First-principles data

clean Pt(111) vs. amorphous SiO2 with 4.1 OH/nm², initial uptake of dichlorobis(cyclopentadienyl)hafnium with no inhibitor, p_precursor = 10 Pa / transition-state theory on r²SCAN+rVV10 (no better than guessing on published processes) (remark: this method missed its lab check on sticking probabilities; first steps on ideal surfaces, not a film's selectivity; one patch of a glass that a learned potential made; the limits are for a further step that takes 1 s or no time; the reference surface relaxed to a lower form; the slab has a lower form; this approach missed its lab check on selectivity; uptake on Pt(111) may be too high; uptake on SiO2 may be too low) / lower bound on log10(r_uptake on Pt(111) / r_uptake on SiO2) at 150 °C 0.0 / upper limit of log10(R_Pt(111)/R_SiO2) for uptake at 150 °C 2.0
interstitial O2 in a-InGaZnO with In:Ga:Zn = 1:3:2, at a site beside a void where it rests at charge 0 as a triplet O2 molecule, with O bonded to In at 2.39 Å, and O bonded to Zn at 2.41 Å / HSE06 (relaxed in HSE06) (remark: a learned potential made the glass; not checked against measurements, and a related check on crystals missed; one site in one model) / (0/2-) transition level below the conduction band 1.08 eV / (0/1-) acceptor level below the conduction band 1.25 eV / (1-/2-) double acceptor level below the conduction band 0.90 eV
the gas-phase dissociative electron attachment e⁻ + GaH3(AsH3) → GaH2(AsH3)⁻ + H / r²SCAN-D4//ωB97X-D3(BJ) (remark: not checked against measurements) / thermochemical threshold at 0 K 2.22 eV
bare, unpassivated (110) NiAl, Si atom (in H7NSi3; bonded to 2 H and N, and to Ni of the surface) of reacted trisilylamine (split into H7NSi3 (on Al and Ni) and 2 × H (on Ni)), surface coverage 1.08 nm⁻² / r²SCAN+rVV10 (remark: other products may be lower) / minimum Si–H bond length 1.49 Å / d_max(Si–H) 1.50 Å / Si-N bond distance 1.82 Å / d(Si–Ni_surf) 2.29 Å / height above the topmost non-hydrogen atom of the adsorbate-free surface 2.1 Å
Mo(CO)3 surface species on an MoSi2(112) slab (tetragonal, Si-terminated) / optB88-vdW//rev-vdW-DF2 (remark: the same calculation in rev-vdW-DF2 missed its lab check) / ΔE_form (ref. Mo(s), CH4(g), H2O(g), H2(g)) 3.49 eV
RuO(CH2CHCHCH2)* → Ru(CH2CHCHCH2)* + O* on Ru(10-15) / harmonic transition-state theory on rev-vdW-DF2 (remark: this method missed its lab check on barriers; a bond is so stretched that an adsorbate may be little more than its pieces) / log10 of the forward rate coefficient in s⁻¹ at 200 °C 10.0 / log10 of the forward rate coefficient in s⁻¹ at 300 °C 10.5 / log10 of the forward rate coefficient in s⁻¹ at 400 °C 10.8
HNEt2 adsorbed on bare NiSi(010), in the setting Pnma, whose b is the shortest axis, molecular adsorbate, areal density 0.89 nm⁻² / rev-vdW-DF2 (remark: not checked against measurements; may include a relaxation of the slab itself; the thin slab distorts; the surface is metastable, as it has a lower form) / Ead (negative values indicate attraction to the surface) -1.62 eV
hafnium zirconium oxide HfZrO4 (P21, no. 4), P_i center, chemically ordered alloy, growth conditions giving the lowest formation energy, Δμ(P) = 0 eV with respect to elemental P / r²SCAN with HSE06 band edges (remark: a lower state may be missing; not checked against measurements) / E_f(q = +3, EF = E_VBM) -4.29 eV / E_f(q = +2, EF = E_VBM) -0.41 eV / E_f(q = +1, EF = E_VBM) 2.29 eV / E_f(q = 0, EF = E_VBM) 6.48 eV / E_f(q = -1, EF = E_VBM) 9.73 eV / E_f(q = -2, EF = E_VBM) 14.24 eV
β-phase Si3N4(0001) with 6.0 OH and 6.0 NH per square nanometre and BF3 adsorbed on it, molecular adsorbate, areal density 0.67 nm⁻² / r²SCAN+rVV10 (remark: the surface is metastable, as it has a lower form; a bond of the surface opens) / shortest adsorbate–surface B–O distance 1.49 Å / d_min(H···F) for N-H···F hydrogen bonds donated by the surface 2.10 Å / maximum change in B–F bond length upon adsorption 0.115 Å
rhombohedral YOF (R-3m), interstitial Ru / r²SCAN with HSE06 band edges (remark: a lower state may be missing) / ZPL energy for hole capture by the +1 charge state 3.94 eV / relaxation energy E_rel (hole capture, initial charge +1) 1.47 eV / average phonon energy ⟨ħω⟩ for hole trapping at a defect of charge +1 54 meV / lower bound on the Huang–Rhys factor S for hole capture in charge state +1 27.3 / classical activation energy for non-radiative capture of a hole by the defect with charge +1 1.04 eV / emission bandwidth at 300 K for hole capture by a center of charge +1 0.75 eV
amorphous SiO2 network averaging 1/6 OH group per Si atom (model stoichiometry Si36O75H6), reaction Si-O + H2 → Si-H + H-O of one molecule with one Si-O bond, at the bond with the most stable TS found / r²SCAN+rVV10 (remark: barely checked against measurements; the glass is a bond-switching model; probably about 0.2 eV too low, to judge by coupled cluster on molecules) / activation energy Ea from the lowest-energy pre-reaction state at the bond 2.16 eV
hydrolytic cleavage of the silicon–oxygen bond of the SiO2 model compound Si(OH)3-OSi(OH)3 facilitated by aqueous NH3, 3 additional explicit water molecules, 1 M etchant, associative mechanism / ωB97M-V/C-PCM//B3LYP-D4 (remark: this method missed its lab check; the change with temperature is unreliable) / log10 of the Eyring rate constant per bond (s⁻¹) at 80 °C and 1 M etchant 2.7